formula; symmetry; method; result
Ta5Nb6Sb; Immm; r2SCAN meta-GGA; "Ta–Nb nearest-neighbor distance 2.81 angstrom; Nb–Sb nearest-neighbor distance 2.93 angstrom"
scandium telluride (Sc8Te); I4/mmm; r2SCAN meta-GGA; "first-neighbor distance r(Sc–Sc) 3.16 angstrom; Sc–Te nearest-neighbor distance 3.18 angstrom"